Computed values

r²SCAN run on HfNb3WC5 (space group R3m), Zr substituting for W, 1 in 4 finished: ΔE_sub = -2.90 eV